Crystal; System; Functional; Remark; Formation energy (reference species: NH3(g), H2(g)) [eV]
NH2 adsorbed on Ru(0001) precovered with 1.3 dmbd per nm²; 1.59 nm² cell, dmbd: 2,3-dimethylbutadiene; optB88-vdW//rev-vdW-DF2; the same calculation in rev-vdW-DF2 missed its lab check on clean surfaces; -0.68